WMoO4 in P-6m2 | HSE06@PBE | calculated VBM–CBM gap: 1.20 eV
YGaO3 in R32, R32 chemical order, 57% hetero-pairs | DFT (PBEsol) | calculated VBM–CBM gap: 2.47 eV
t-HfO2, +2.25% equibiaxial strain in (001), other strain components zero | HSE06@PBE | calculated VBM–CBM gap: 6.25 eV; vs experimental value: unstrained HfO2 (amorphous): band gap 5.7 eV (electron energy loss spectroscopy)
simple cubic Sn | r²SCAN+SOC | calculated VBM–CBM gap: 0.00 eV; vs experimental value: Sn (α): band gap 0.0 eV (300 K, direct)
NaLiSiH6 in F-43m | DFT (r2SCAN) | calculated VBM–CBM gap: 2.13 eV
GeSi2O6 in C2 | RPBE | calculated VBM–CBM gap: 5.00 eV
WTe2, 2D form | DFT (PBEsol) | calculated VBM–CBM gap: 1.06 eV
AuCu3-type ScIn3 in Pm-3m, -1% biaxial strain in the (111) plane | DFT (r2SCAN) | calculated VBM–CBM gap: 0.00 eV